monoclinic V2NiP3 in C2/m, #12 / GGA-PBE / net moment: 0.0 μB/atom
rhombohedral La2CrNiO6 in R-3, #148 / r²SCAN / net moment: 0.0 μB/atom
monoclinic KCrAs2O7 in C2, #5 / HSE / net moment: 0.3 μB/atom
monoclinic TiV2NbO8 in Pm, #6, uniaxially strained by +3% along [001], zero transverse strain / DFT-LDA (remark: doubtful: a control may not isolate what it is meant to, or may not be quite as described) / net moment: 0.2 μB/atom
tetragonal Mn6AgZnN2 in P4/mmm, #123, uniaxially strained by +3% along [110], zero transverse strain / RPBE / net moment: 1.2 μB/atom
tetragonal YCoPb5 in P4/mmm, #123 / GGA-PBE / net moment: 0.1 μB/atom
Na2MnCoO3 in P212121 / r²SCAN / net moment: 0.0 μB/atom
hexagonal VTaSe4 in P-6m2, #187, biaxially strained by +1.6% in the (0001) plane / PBE+D3(BJ) / net moment: 0.2 μB/atom
Mn2SeTe in Cm, -1% biaxial strain in the (010) plane / GGA-PBEsol / net moment: 0.0 μB/atom
orthorhombic BaEuSi4 in Pnma, #62 / PBE+U / net moment: 1.2 μB/atom
orthorhombic MnCoPtNi in Pmmm, #47 / GGA-PBE / net moment: 1.1 μB/atom
Fe2SbPSe6, nanosheet / HSE / net moment: 0.2 μB/atom